Calculated properties

PBEsol predicts that orthorhombic NiIrGeSi (space group Pmc21) (+3.6% axial strain along [001] at fixed cross-section) (remark: doubtful) has an energy relative to the unstrained structure of 17.71 meV atom⁻¹.